Relaxed structures from a DFT study of Cl2 adsorbed on bare bixbyite Y2O3(111)

They can include metastable forms and reference structures, such as a clean host or a free molecule. Learned potentials proposed many of the starting structures, and made any amorphous part.

A slab (Cl2O72Y48), relaxed in r2SCAN+rVV10 with the first 40 atoms held:
122
Lattice="14.9658 0 0 -7.4829 12.9608 0 0 0 25" pbc="T T F"
O -0.028 6.558 5
O -1.793 9.699 5
O 1.81 9.658 5.001
O 3.585 6.307 5.317
O -3.818 6.697 5.316
O 0.222 12.912 5.317
O 9.199 3.11 5.449
O 7.665 6.412 5.45
O 10.955 0.029 5.457
O 5.573 3.434 5.451
O 2.027 3.454 5.459
O 9.457 9.473 5.458
Y 7.277 2.026 5.811
Y 9.565 5.29 5.811
Y 5.596 5.64 5.811
Y -0.003 8.639 5.75
Y -1.866 5.791 5.893
Y 3.393 8.45 5.894
Y -1.538 11.675 5.894
Y 11.103 2.109 6.04
Y 3.754 2.286 6.041
Y 1.62 5.535 6.039
Y 7.582 8.562 6.041
Y -3.504 8.785 6.039
Y 1.873 11.597 6.039
Y 0.318 2.337 6.259
Y -5.621 11.512 6.259
Y 5.294 12.068 6.259
O 1.976 0.774 6.368
O 13.301 1.325 6.368
O 7.161 10.857 6.368
O 5.379 0.816 6.641
O 11.563 4.25 6.64
O 5.496 7.889 6.642
O -0.355 4.382 6.806
O 3.86 10.463 6.805
O -3.515 11.072 6.805
O -1.696 7.598 7.076
O 1.743 7.694 7.076
O -0.058 10.624 7.076
O 7.553 2.268 7.981
O 5.675 5.27 7.976
O 9.204 5.386 7.973
O 10.993 1.898 8.213
O 3.63 2.486 8.211
O 7.809 8.579 8.211
O 0.292 2.099 8.432
O 2.018 5.123 8.351
O -4.044 8.663 8.351
O -5.796 11.656 8.441
O 2.011 12.129 8.369
O 5.501 12.15 8.447
Y 2.135 0.878 8.805
Y 5.576 1.348 8.81
Y 13.13 1.409 8.83
Y 11.019 4.187 8.828
Y 5.851 7.46 8.807
Y 7.185 10.665 8.876
Y 0.007 4.309 9.007
Y 7.482 4.328 9.013
Y -3.735 10.788 9.021
Y 3.729 10.797 9.028
Y 9.116 1.19 9.2
Y 3.949 4.482 9.227
Y 1.827 7.227 9.199
Y 9.385 7.3 9.214
Y -2.14 7.73 9.197
Y 0.268 10.913 9.213
O -0.27 6.494 9.563
O 1.935 9.452 9.623
O -1.706 9.935 9.639
O -2.005 3.503 9.67
O 5.438 9.465 9.693
O -3.441 12.959 9.68
O 11.318 6.169 9.848
O 3.963 6.739 9.821
O 7.129 0.064 9.866
O 7.393 6.346 10.044
O 5.752 3.238 10.053
O 9.282 3.36 10.052
O 1.679 1.048 10.947
O 13.203 0.938 10.956
O 7.567 10.945 11
O 0.355 4.233 11.22
O -3.931 10.626 11.247
O 3.586 11.142 11.241
O 9.528 7.859 11.318
O 9.47 0.744 11.386
O 3.396 4.384 11.407
O -1.887 7.818 11.509
O 1.661 7.313 11.665
Y -0.31 6.273 11.752
Y 2.156 9.534 11.804
O 0.224 10.743 11.758
Y -1.945 9.923 11.856
Y -4.11 12.853 11.929
Y 7.516 0.104 11.986
Y -1.646 3.119 11.987
Y 3.857 6.537 11.994
Y 5.625 9.99 12.007
Y 11.571 0.183 12.15
Y 11.206 6.493 12.101
Y 1.846 2.856 12.152
Y 9.381 3.06 12.221
Y 5.398 3.357 12.213
Y 7.686 6.632 12.211
Y 9.095 9.876 12.279
Y 7.454 12.948 12.277
O -2.053 5.204 12.543
O 7.31 2.223 12.559
O 9.398 5.245 12.571
O 5.764 5.528 12.57
O 3.991 8.618 12.569
O 3.826 1.914 12.694
O 11.361 2.332 12.709
O 7.263 8.691 12.754
O -2.046 12.136 12.843
O 0.007 2.083 13.021
O 5.656 11.936 13.04
O -5.709 11.956 13.031
Cl -3.68 8.763 13.904
Cl -1.452 12.323 14.407

A slab (Cl2O72Y48), relaxed in r2SCAN+rVV10 with the first 40 atoms held:
122
Lattice="14.9658 0 0 -7.4829 12.9608 0 0 0 25" pbc="T T F"
O -0.028 6.558 5
O -1.793 9.699 5
O 1.81 9.658 5.001
O 3.585 6.307 5.317
O -3.818 6.697 5.316
O 0.222 12.912 5.317
O 9.199 3.11 5.449
O 7.665 6.412 5.45
O 10.955 0.029 5.457
O 5.573 3.434 5.451
O 2.027 3.454 5.459
O 9.457 9.473 5.458
Y 7.277 2.026 5.811
Y 9.565 5.29 5.811
Y 5.596 5.64 5.811
Y -0.003 8.639 5.75
Y -1.866 5.791 5.893
Y 3.393 8.45 5.894
Y -1.538 11.675 5.894
Y 11.103 2.109 6.04
Y 3.754 2.286 6.041
Y 1.62 5.535 6.039
Y 7.582 8.562 6.041
Y -3.504 8.785 6.039
Y 1.873 11.597 6.039
Y 0.318 2.337 6.259
Y -5.621 11.512 6.259
Y 5.294 12.068 6.259
O 1.976 0.774 6.368
O 13.301 1.325 6.368
O 7.161 10.857 6.368
O 5.379 0.816 6.641
O 11.563 4.25 6.64
O 5.496 7.889 6.642
O -0.355 4.382 6.806
O 3.86 10.463 6.805
O -3.515 11.072 6.805
O -1.696 7.598 7.076
O 1.743 7.694 7.076
O -0.058 10.624 7.076
O 7.553 2.281 7.979
O 5.68 5.272 7.978
O 9.209 5.401 7.979
O 10.996 1.9 8.214
O 3.625 2.482 8.214
O 7.819 8.573 8.213
O 0.287 2.114 8.44
O 2.008 5.124 8.359
O -4.049 8.649 8.36
O -5.803 11.649 8.439
O 2.032 12.136 8.357
O 5.505 12.161 8.439
Y 2.135 0.876 8.838
Y 5.576 1.336 8.81
Y 13.133 1.413 8.829
Y 11.007 4.157 8.81
Y 5.847 7.455 8.811
Y 7.17 10.669 8.832
Y 0 4.326 9.02
Y 7.476 4.316 9.019
Y -3.743 10.795 9.022
Y 3.735 10.8 9.018
Y 9.107 1.178 9.227
Y 3.948 4.474 9.228
Y 1.837 7.231 9.197
Y 9.376 7.298 9.216
Y -2.137 7.758 9.203
Y 0.304 10.927 9.204
O -0.285 6.53 9.581
O 1.976 9.448 9.597
O -1.687 9.944 9.603
O -2.014 3.514 9.69
O 5.444 9.466 9.672
O -3.443 12.941 9.677
O 7.142 0.064 9.821
O 11.327 6.144 9.839
O 3.971 6.731 9.825
O 5.751 3.235 10.057
O 9.279 3.362 10.055
O 7.407 6.357 10.055
O 13.215 0.945 10.959
O 1.689 1.048 10.962
O 7.538 10.971 10.957
O -3.974 10.514 11.234
O 3.614 11.136 11.231
O 0.32 4.266 11.251
O 9.463 0.747 11.396
O 3.383 4.381 11.393
O 9.579 7.825 11.393
O 1.667 7.32 11.622
O -1.989 7.837 11.634
O 0.31 10.737 11.659
Y -0.28 6.33 11.777
Y 2.182 9.532 11.784
Y -1.865 10.073 11.789
Y 7.377 0.07 11.996
Y -1.614 3.059 11.986
Y 11.164 6.396 11.987
Y 3.848 6.522 12.004
Y 5.602 9.996 11.99
Y -3.984 12.812 11.994
Y 11.562 0.181 12.146
Y 9.013 9.925 12.148
Y 1.858 2.85 12.161
Y 9.362 2.996 12.222
Y 5.392 3.341 12.226
Y 7.665 6.606 12.224
Y 7.483 12.947 12.282
O 7.293 2.224 12.576
O 9.383 5.209 12.57
O 5.756 5.52 12.575
O 4.007 8.603 12.557
O -1.982 12.12 12.561
O 3.807 1.937 12.717
O 11.38 2.334 12.704
O -2.07 5.162 12.673
O 7.253 8.682 12.708
O 0.011 2.063 13.026
O -5.695 11.898 13.03
O 5.667 11.935 13.025
Cl -1.102 5.959 14.373
Cl 0.11 6.978 15.912

A slab (Cl2O72Y48), relaxed in r2SCAN+rVV10 with the first 40 atoms held:
122
Lattice="14.9658 0 0 -7.4829 12.9608 0 0 0 25" pbc="T T F"
O -0.028 6.558 5
O -1.793 9.699 5
O 1.81 9.658 5.001
O 3.585 6.307 5.317
O -3.818 6.697 5.316
O 0.222 12.912 5.317
O 9.199 3.11 5.449
O 7.665 6.412 5.45
O 10.955 0.029 5.457
O 5.573 3.434 5.451
O 2.027 3.454 5.459
O 9.457 9.473 5.458
Y 7.277 2.026 5.811
Y 9.565 5.29 5.811
Y 5.596 5.64 5.811
Y -0.003 8.639 5.75
Y -1.866 5.791 5.893
Y 3.393 8.45 5.894
Y -1.538 11.675 5.894
Y 11.103 2.109 6.04
Y 3.754 2.286 6.041
Y 1.62 5.535 6.039
Y 7.582 8.562 6.041
Y -3.504 8.785 6.039
Y 1.873 11.597 6.039
Y 0.318 2.337 6.259
Y -5.621 11.512 6.259
Y 5.294 12.068 6.259
O 1.976 0.774 6.368
O 13.301 1.325 6.368
O 7.161 10.857 6.368
O 5.379 0.816 6.641
O 11.563 4.25 6.64
O 5.496 7.889 6.642
O -0.355 4.382 6.806
O 3.86 10.463 6.805
O -3.515 11.072 6.805
O -1.696 7.598 7.076
O 1.743 7.694 7.076
O -0.058 10.624 7.076
O 7.548 2.283 7.991
O 5.676 5.263 7.985
O 9.201 5.4 7.977
O 10.993 1.905 8.217
O 3.648 2.486 8.224
O 7.817 8.569 8.211
O -4.063 8.647 8.349
O 0.288 2.114 8.446
O 2.009 5.137 8.364
O -5.807 11.658 8.433
O 2.028 12.136 8.358
O 5.512 12.156 8.434
Y 2.138 0.881 8.831
Y 5.599 1.313 8.838
Y 11.019 4.164 8.8
Y 5.848 7.463 8.81
Y 7.168 10.671 8.825
Y 13.123 1.399 8.869
Y -0.003 4.326 9.017
Y 7.485 4.324 9.019
Y -3.759 10.795 9.007
Y 3.733 10.798 9.019
Y 9.105 1.177 9.235
Y 3.939 4.489 9.206
Y 1.823 7.266 9.217
Y 9.377 7.299 9.227
Y -2.15 7.755 9.191
Y 0.3 10.905 9.193
O -0.291 6.539 9.605
O 1.994 9.457 9.631
O -1.725 9.934 9.564
O -2.011 3.515 9.68
O 5.454 9.463 9.668
O -3.442 12.941 9.677
O 11.325 6.153 9.822
O 3.956 6.744 9.818
O 7.175 0.043 9.877
O 5.784 3.22 10.119
O 9.291 3.397 10.071
O 7.399 6.355 10.063
O 7.544 10.982 10.949
O 13.17 0.943 10.997
O 1.696 1.05 10.956
O 0.354 4.267 11.233
O -3.992 10.543 11.224
O 3.648 11.175 11.196
O 9.437 0.873 11.398
O 3.392 4.396 11.395
O 9.575 7.83 11.394
O 0.233 10.648 11.52
O 1.654 7.353 11.707
O -2 7.857 11.661
Y -1.911 10.065 11.747
Y -0.322 6.315 11.784
Y 2.203 9.627 11.878
Y -1.62 3.096 11.987
Y 11.21 6.372 11.993
Y 3.824 6.588 11.991
Y 5.62 10.019 11.978
Y -3.97 12.824 11.995
Y 1.828 2.843 12.147
Y 9.013 9.938 12.147
Y 0.064 12.764 12.084
Y 9.5 3.039 12.216
Y 5.245 3.442 12.214
Y 7.675 6.628 12.227
Y 14.948 0.002 12.273
Y 11.501 0.134 12.28
O 4.028 8.636 12.55
O -2.041 5.185 12.559
O 9.385 5.216 12.6
O 5.728 5.56 12.595
O -1.94 12.131 12.555
O 3.785 1.96 12.745
O 7.287 2.22 12.737
O 7.258 8.695 12.714
O 11.403 2.353 12.754
O 0.016 2.079 13.037
O -5.686 11.917 13.023
O 5.694 11.928 13.041
Cl 1.954 11.769 13.922
Cl 7.111 2.407 14.425

A slab (Cl2O72Y48), relaxed in r2SCAN+rVV10 with the first 40 atoms held:
122
Lattice="14.9658 0 0 -7.4829 12.9608 0 0 0 25" pbc="T T F"
O -0.028 6.558 5
O -1.793 9.699 5
O 1.81 9.658 5.001
O 3.585 6.307 5.317
O -3.818 6.697 5.316
O 0.222 12.912 5.317
O 9.199 3.11 5.449
O 7.665 6.412 5.45
O 10.955 0.029 5.457
O 5.573 3.434 5.451
O 2.027 3.454 5.459
O 9.457 9.473 5.458
Y 7.277 2.026 5.811
Y 9.565 5.29 5.811
Y 5.596 5.64 5.811
Y -0.003 8.639 5.75
Y -1.866 5.791 5.893
Y 3.393 8.45 5.894
Y -1.538 11.675 5.894
Y 11.103 2.109 6.04
Y 3.754 2.286 6.041
Y 1.62 5.535 6.039
Y 7.582 8.562 6.041
Y -3.504 8.785 6.039
Y 1.873 11.597 6.039
Y 0.318 2.337 6.259
Y -5.621 11.512 6.259
Y 5.294 12.068 6.259
O 1.976 0.774 6.368
O 13.301 1.325 6.368
O 7.161 10.857 6.368
O 5.379 0.816 6.641
O 11.563 4.25 6.64
O 5.496 7.889 6.642
O -0.355 4.382 6.806
O 3.86 10.463 6.805
O -3.515 11.072 6.805
O -1.696 7.598 7.076
O 1.743 7.694 7.076
O -0.058 10.624 7.076
O 7.558 2.29 7.958
O 5.699 5.278 7.959
O 9.209 5.403 7.963
O 10.997 1.901 8.201
O 3.625 2.47 8.201
O 7.811 8.576 8.208
O 2.003 5.123 8.332
O 2.04 12.147 8.344
O 0.285 2.105 8.439
O -4.043 8.657 8.359
O -5.797 11.653 8.448
O 5.502 12.154 8.437
Y 5.577 1.346 8.808
Y 13.134 1.412 8.821
Y 11.01 4.164 8.809
Y 5.827 7.442 8.836
Y 7.171 10.666 8.827
Y 2.129 0.89 8.864
Y 7.483 4.324 9.003
Y 3.71 10.79 9.045
Y 0.003 4.351 9.05
Y -3.715 10.778 9.053
Y 9.109 1.191 9.204
Y 3.952 4.481 9.192
Y 1.838 7.233 9.226
Y 9.382 7.301 9.211
Y -2.113 7.736 9.246
Y 0.301 10.938 9.218
O 1.965 9.464 9.602
O -1.673 9.932 9.634
O -2.018 3.499 9.671
O -0.285 6.512 9.654
O 5.441 9.473 9.684
O -3.446 12.944 9.696
O 7.149 0.11 9.795
O 11.3 6.142 9.806
O 3.975 6.689 9.834
O 5.78 3.235 10.031
O 9.282 3.366 10.044
O 7.411 6.354 10.045
O 13.201 0.929 10.955
O 1.707 1.083 11.013
O 7.548 10.955 10.963
O 0.34 4.229 11.24
O 3.435 4.282 11.308
O -3.95 10.501 11.284
O 3.594 11.129 11.28
O 9.482 0.768 11.387
O 9.553 7.827 11.39
O 1.708 7.327 11.466
O 0.334 10.868 11.524
O -2.056 7.811 11.569
Y 2.081 9.476 11.857
Y -1.756 10.021 11.876
Y 7.387 0.082 11.964
Y -1.629 3.121 11.962
Y -0.244 6.353 11.96
Y 11.217 6.367 11.975
Y 5.575 9.961 11.976
Y -3.972 12.814 11.985
Y 3.714 6.439 12.096
Y 0.008 0 12.238
Y 11.557 0.178 12.156
Y 9.357 3.022 12.212
Y 5.416 3.36 12.198
Y 7.648 6.589 12.214
Y 9.026 9.908 12.159
Y 1.859 2.971 12.298
O -2.041 5.179 12.544
O 3.986 8.567 12.527
O -1.968 12.125 12.548
O 7.31 2.245 12.562
O 9.363 5.211 12.565
O 5.741 5.516 12.55
O 3.837 1.935 12.72
O 11.372 2.336 12.701
O 7.246 8.679 12.715
O -0.017 2.056 13.025
O -5.696 11.897 13.026
O 5.673 11.926 13.013
Cl 0.003 8.724 13.743
Cl 1.873 5.287 13.923
